Q: What does r2SCAN+rVV10 give for a Cl atom (in Cl4Ta; bonded to Ta, and to Hf of the surface; Cl-Ta 2.49 Å, Cl-surface Hf 2.59 Å) of the adsorbed product of the step O-H* + TaCl5 → O-TaCl4* + HCl on hydroxylated monoclinic HfO2(-111), with 2.3 terminal OH and 2.3 bridging OH per nm² (coverage 0.76 per nm²) (remark: the product may have lower forms)?
A: The vertical offset Δz from the highest non-H atom of the pre-adsorption surface is 1.0 Å.

Q: What does r2SCAN+rVV10 give for a C atom (in a molecule with no bond to the surface; bonded to N and 2 C; C-N 1.38 Å, C-C 1.40 to 1.41 Å) of intact adsorbed benzotriazole on amorphous SiO2 surface at a coverage of 4.1 Si-CH3 groups per nm² (coverage 0.69 per nm²) (remark: one small patch, and a learned potential made the glass)?
A: The vertical offset Δz from the highest non-H atom of the pre-adsorption surface is -0.4 Å.

Task: estimate the r2SCAN+rVV10 result for a Co atom (bonded to 5 C and Co, and to 2 Al and Ru of the surface) of intact adsorbed dicobalt hexacarbonyl tert-butylacetylene on bare RuAl(110) (coverage 1.00 per nm²) (remark: at best metastable, as a reacted form is lower).
Answer: vertical offset Δz from the highest non-H atom of the pre-adsorption surface 2.0 Å

Q: What does r2SCAN+rVV10 give for a C atom (bonded to N and 3 C; C-N 1.49 Å, C-C 1.53 Å) of intact adsorbed SiH2(NHtBu)2 on bare CoSi2(111), ending in a Si-Co-Si trilayer (coverage 0.91 per nm²) (remark: at best metastable, as a reacted form is lower)?
A: The vertical offset Δz from the highest non-H atom of the pre-adsorption surface is 4.0 Å.

Task: estimate the r2SCAN+rVV10 result for an O atom (bonded to C; O-C 1.15 Å) of intact adsorbed W(CO)6 on clean TiN(100) slab (coverage 0.86 per nm²).
Answer: vertical offset Δz from the highest non-H atom of the pre-adsorption surface 6.3 Å

Q: What does r2SCAN+rVV10 give for an F atom (bonded to Mo, and to Ru of the surface; F-Mo 1.98 Å, F-surface Ru 2.15 Å; one of 3 alike) of intact adsorbed MoF6 on bare Ru(0001) (coverage 0.99 per nm²) (remark: at best metastable, as a reacted form is lower)?
A: The vertical offset Δz from the highest non-H atom of the pre-adsorption surface is 2.2 Å.

Q: What does r2SCAN+rVV10 give for an O atom (bonded to C and Hf, and to Al of the surface; O-C 1.42 Å, O-Hf 2.33 Å, O-surface Al 1.85 Å) of intact adsorbed Hf(OMe)4 on amorphous Al2O3 with 7.2 OH per nm² (coverage 0.90 per nm²) (remark: one small patch, and a learned potential made the glass; the surface is metastable, as it has a lower form; partly dissociated, with a bond stretched by over 18%; a bond of the surface opens)?
A: The vertical offset Δz from the highest non-H atom of the pre-adsorption surface is 0.0 Å.

Task: estimate the r2SCAN+rVV10 result for an F atom (bonded to Ge, and to Cu of the surface; F-Ge 1.97 Å, F-surface Cu 2.01 Å; one of 2 alike) of intact adsorbed GeF4 on clean Cu(111) (coverage 1.14 per nm²) (remark: at best metastable, as a reacted form is lower).
Answer: vertical offset Δz from the highest non-H atom of the pre-adsorption surface 2.0 Å

Task: estimate the r2SCAN+rVV10 result for an O atom (bonded to C; O-C 1.15 Å; one of 2 alike) of intact adsorbed Co(CO)3(NO) on bare Si(100) in the p(2×2) buckled-dimer reconstruction (coverage 0.85 per nm²).
Answer: vertical offset Δz from the highest non-H atom of the pre-adsorption surface 2.5 Å

Task: estimate the r2SCAN+rVV10 result for an F atom (bonded to Si; F-Si 1.59 Å; one of 2 alike) of intact adsorbed SiF4 on (0001) surface of β-Si3N4 with NH2 and NH coverages of 6.0 and 6.0 nm⁻² (coverage 0.67 per nm²).
Answer: vertical offset Δz from the highest non-H atom of the pre-adsorption surface 2.9 Å

Task: estimate the r2SCAN+rVV10 result for a C atom (bonded to 3 F and C; C-F 1.34 to 1.35 Å, C-C 1.52 Å) of intact adsorbed hexafluoroacetylacetone (enol) on clean Rh(111) (coverage 1.01 per nm²).
Answer: vertical offset Δz from the highest non-H atom of the pre-adsorption surface 3.1 Å